First-principles data

- Si(111):Cl (one Cl atop each top-layer Si atom) at an added Cl coverage of 3.5 per nm², reaction 1/2 Cl2(g) → Cl(surface), cell area 1.15 nm²: (RPA+rSE)@PBEsol//r²SCAN+rVV10 (remark: r2SCAN+rVV10 missed its lab check on metals; a rebuilt layer, which a real surface needn't reach) cumulative average reaction energy up to this coverage, starting from zero -0.78 eV
- HCl/hydroxylated m-HfO2(001), θ(HCl) = 0.9 nm⁻², bridging OH before adsorption 7.6 nm⁻², reaction HCl(g) → HCl(surface, split or whole), cell area 1.05 nm²: r²SCAN+rVV10 (remark: not checked against measurements) cumulative average reaction energy up to this coverage, starting from zero -1.68 eV